formula; space group; case; functional; calculated band-gap energy [eV]
ordered HgSe0.4Te0.6; R3m; +1.5% uniaxial deformation along [1-100], cell otherwise fixed; HSE; 0.00